Computed values

ZnSn2PbS4 (P1), Zn-site Al (Al_{Zn}), 1 in 4 / rev-vdW-DF2 / calculated widest gap near the Fermi level 1.007 eV / calculated gap between filled and empty levels 0.000 eV
H2PbAlO2F3 (P-1), neutral F vacancy (next to 1 Al), 36-atom cell, from the pure elements / MS0 (remark: doubtful: it includes the strain energy of another functional's geometry) / formation energy 5.8 eV
Sc4As3Te (P6_3/mmc), As-site Bi (Bi_{As}) (site 1 of 2), 16.7% Bi / r2SCAN / lattice constant a 3.972 Å / lattice constant c 26.28 Å / mean distance from the doped site to its 6 nearest neighbours 2.961 Å / change in volume per atom 3.605 %
MoWP2Sb2 (Cm), Sb-site Te (Te_{Sb}) (next to 1 Mo, 1 P and 2 W), 12.5% Te / PBEsol / density of states within about 0.4 eV of the Fermi level 0.314 states/eV per atom
Th2S2SeH2, Se-site Bi (Bi_{Se}) in a sheet, 1 in 4 / rMS-RPBEl (remark: doubtful: differences from other cells or methods may come from unequal k-meshes, smearings or other settings) / calculated gap between filled and empty levels 0.000 eV
Ag2CdSiTe4 (I-42m), (100) surface, 6.3 Å film / HSE06 / surface energy 0.2 J/m²
Fe3YBa2O8 (P4/mmm), O-site F (F_{O}) (site 3 of 3), 6.25% F / TM (remark: not the ground state; doubtful) / density of states within about 0.4 eV of the Fermi level 0.328 states/eV per atom / spin polarisation near the Fermi level -22.16 % / net spin moment of the cell 7.573 μB / largest spin moment on one atom 3.782 μB
AlGa2In2N5 (C2) / r2SCAN / hole mass (harmonic mean over directions) 0.376 m_e
RuLaBa2O6 (P-1), O-site Cl (Cl_{O}) (site 1 of 3), 1 in 24 / r2SCAN+D3(BJ) (remark: not the ground state) / net spin moment of the cell 11 μB / largest spin moment on one atom 1.675 μB
MoWS2Te2 (Pm) / r2SCAN+D3(BJ) (remark: doubtful) / electron effective mass 0.54 electron masses
SrCa2In2Ge (Cmcm) / HSE06 / density of states within about 0.4 eV of the Fermi level 0.344 states/eV per atom
NbTa2P3, slab cut parallel to the (10-10) plane, about 10 Å thick ({11-20} on the underlying hexagonal axes), with Ti for the outermost Ta / mBEEF / density of states within about 0.2 eV of the Fermi level 0.624 states/eV per atom